Calculated properties

harmonic transition-state theory on rev-vdW-DF2 run on MoO(C₆H₆)* → MoO* + C₆H₆* on Mo(111) (remark: this method missed its lab check on barriers; no saddle, as the path falls straight to the products) finished: log10 of the forward rate coefficient in s⁻¹ at 200 °C = 6.3, log10 of the forward rate coefficient in s⁻¹ at 300 °C = 7.5, log10 of the forward rate coefficient in s⁻¹ at 400 °C = 8.4, log10 of the reverse rate constant in s⁻¹ at 300 °C, per site at unit coverages = 9.2